Simulation summary

At the PBEsol level, Si: the Si(001) surface with 3 Cl added and 2 Si removed, structure ddb08b shows a relative energy (starting structure = 0) of -0.37 eV.